Calculated properties

Pt2S2SeTe [P3m1], neutral S vacancy (site 4 of 4), 36-atom cell, from the pure elements
functional: PET-OMAD-S (machine-learned potential)
remark: doubtful: it includes the strain energy of another functional's geometry
ΔEf: 1.5 eV

LaCu4AsP2 [P4/nmm], P_Cu^{0}, pure-element reservoirs, 32-atom supercell
functional: vdW-DF-C09
remark: doubtful: it includes the strain energy of another functional's geometry
ΔEf: 1.9 eV

La3Al2I2 [P-1], V_Al^{0} (9-fold site), pure-element reservoirs, 28-atom supercell
functional: HSE
remark: doubtful: it includes the strain energy of another functional's geometry
ΔEf: 2.8 eV

Ge2Si5C [P3m1], C_Si^{0} (site 4 of 5), pure-element reservoirs, 32-atom supercell
functional: r²SCAN
ΔEf: 1.2 eV

CoPSe [P213], V_Se^{0}, pure-element reservoirs, 48-atom supercell
functional: r²SCAN+rVV10
ΔEf: 3.8 eV

Ti4GeC2P [P-6m2], Ge_i^{0}, pure-element reservoirs, 32-atom supercell
functional: r²SCAN+SOC
remark: doubtful: it includes the strain energy of another functional's geometry
ΔEf: 2.9 eV

BaSc2Pt2 [I4/mmm], V_Sc^{0}, pure-element reservoirs, 25-atom supercell
functional: r²SCAN
ΔEf: 1.6 eV

In5AlAs6 [Pm], neutral Al-on-In antisite (site 4 of 5), 24-atom cell, from the pure elements
functional: GGA-PBEsol
ΔEf: -0.4 eV

CuInW2O8 [P2], neutral W interstitial, 24-atom cell, from the pure elements
functional: WC
remark: doubtful: it includes the strain energy of another functional's geometry
ΔEf: 3.0 eV

Ga7NP2As4 [P1], V_Ga^{0} (site 5 of 7), pure-element reservoirs, 28-atom supercell
functional: PBEsol+D3(BJ)
remark: doubtful: it includes the strain energy of another functional's geometry
ΔEf: 3.9 eV

InGa2N2As [P3m1], V_As^{0}, pure-element reservoirs, 24-atom supercell
functional: SCAN
remark: doubtful: it includes the strain energy of another functional's geometry
ΔEf: 1.6 eV

La2BiTe [I41/amd], La_i^{0}, pure-element reservoirs, 32-atom supercell
functional: SevenNet-0 (machine-learned potential)
ΔEf: 2.7 eV

Na2AgSbCl6 [R3], V_Na^{0} (site 1 of 2), pure-element reservoirs, 40-atom supercell
functional: r²SCAN
ΔEf: 3.8 eV

Ta2VW3 [P4/mmm], v_W^{0} (14-fold site), pure-element reservoirs, 24-atom supercell
functional: MS-B86bl
remark: doubtful: it includes the strain energy of another functional's geometry
ΔEf: 3.6 eV

Sr2TlSbO6 [R-3], H_i^{0}, pure-element reservoirs, 30-atom supercell
functional: DFT-LDA
remark: doubtful: it includes the strain energy of another functional's geometry
ΔEf: -0.6 eV

In5GaNAs5 [P1], V_As^{0} (site 4 of 5), pure-element reservoirs, 24-atom supercell
functional: AM05
remark: doubtful: it includes the strain energy of another functional's geometry
ΔEf: 2.0 eV

PdAuBi6 [R-3], neutral Au vacancy, 32-atom cell, from the pure elements
functional: HSE
remark: doubtful: it includes the strain energy of another functional's geometry
ΔEf: 0.9 eV

CaLaPTe [R3m], La_Ca^{0}, pure-element reservoirs, 28-atom supercell
functional: GGA-PBEsol
remark: doubtful
ΔEf: -0.5 eV

ZrPd14In [P4/mmm], Zr_Pd^{0} (site 2 of 5), pure-element reservoirs, 32-atom supercell
functional: r²SCAN
ΔEf: -3.2 eV

Co8Ge3Si5 [R3], Co_Ge^{0}, pure-element reservoirs, 64-atom supercell
functional: GGA-PBEsol
ΔEf: 1.2 eV

CdSnO2 [Pmm2], neutral Cd vacancy (site 1 of 2), 24-atom cell, from the pure elements
functional: r²SCAN+rVV10
remark: doubtful: it includes the strain energy of another functional's geometry
ΔEf: 2.7 eV

ScIn6GaN8 [C2/m], V_N^{0} (site 2 of 4), pure-element reservoirs, 32-atom supercell
functional: optB88-vdW
remark: doubtful: it includes the strain energy of another functional's geometry
ΔEf: 1.7 eV

CaMg2AsSb [P3m1], Ca_Mg^{0} (4-fold site), pure-element reservoirs, 45-atom supercell
functional: SevenNet-0 (machine-learned potential)
ΔEf: -0.3 eV

Cd4Hg3Te7 [P1], neutral Hg vacancy (site 3 of 3), 28-atom cell, from the pure elements
functional: r²SCAN
ΔEf: 1.9 eV

TaAl7 [Fm-3m], Al_Ta^{0}, 64-atom simulation cell, Al-rich chemical potentials
functional: optB88-vdW
remark: doubtful: it includes the strain energy of another functional's geometry
ΔEf: -0.5 eV

Ba6PtS5 [C2/m], V_S^{0} (site 3 of 3), pure-element reservoirs, 36-atom supercell
functional: SOGGA
remark: doubtful: it includes the strain energy of another functional's geometry
ΔEf: 4.3 eV

SrNi2Al9 [P6/mmm], V_Al^{0} (2-fold site), pure-element reservoirs, 24-atom supercell
functional: GGA-PBEsol
ΔEf: 1.0 eV

Mg2Zn3Se3Te2 [Cm], V_Zn^{0} (site 3 of 3), pure-element reservoirs, 30-atom supercell
functional: PBEsol+D3(BJ)
remark: doubtful: it includes the strain energy of another functional's geometry
ΔEf: 2.9 eV

ZrAuGa2 [P4/mmm], Zr_Au^{0}, pure-element reservoirs, 32-atom supercell
functional: r²SCAN+SOC
ΔEf: 0.5 eV

La2Ni [C2/m], V_Ni^{0}, 30-atom simulation cell, La-rich chemical potentials
functional: HSE
remark: doubtful: it includes the strain energy of another functional's geometry
ΔEf: 0.2 eV

Al3PAsSb [C2221], P_i^{0}, pure-element reservoirs, 24-atom supercell
functional: GGA-PBEsol
remark: doubtful: it relaxed to a cell whose proportions differ from the given one's by over 8%
ΔEf: 2.4 eV

YOs2Si2 [I4/mmm], V_Si^{0}, pure-element reservoirs, 25-atom supercell
functional: r²SCAN
ΔEf: 4.7 eV